According to DFT-PBEsol, a 2D form of In5GaSe6 (ε_biax = +0.75% in plane) (remark: doubtful) has an IP of 5.93 eV.